Calculated properties

| Compound | Case | Theory | Remark | ¹⁷O C_Q [MHz] | Electric-field-gradient (EFG) asymmetry η |
|---|---|---|---|---|---|
| InGaZnO4 in a low-density amorphous state at 5.53 g/cm³ | O atom (bonded to 1 In, 1 Ga and 2 Zn; 3.00 Å from the defect) at interstitial H (charge -1; as H on metal; nearest metals Ga at 1.5 Å, Ga at 2.5 Å, Ga at 2.6 Å, Zn at 3.2 Å and Ga at 3.4 Å) | DFT (r2SCAN) | such values missed their lab check; a learned potential made the glass; usually not the lowest form at this charge; includes a lasting rearrangement of the glass | -2.75 | 0.69 |